## RuP₃ in P1̄, temperature: 900, doping: 20
r²SCAN results
complexity factor with 10²⁰ electrons per cm³ at 900 K: 1.3
ratio of the best axis's peak power factor with electrons at 900 K to the worst axis's at that doping: 4.6
complexity factor with 10²⁰ holes per cm³ at 900 K: 0.9
ratio of the best axis's peak power factor with holes at 900 K to the worst axis's at that doping: 2.4